{"formula": "Cd2HgSSe2", "sg": "Cmc21", "case": "(110) surface, 12.8 Å film", "xc": "GGA-PBEsol", "VBM depth below vacuum [eV]": 5.69}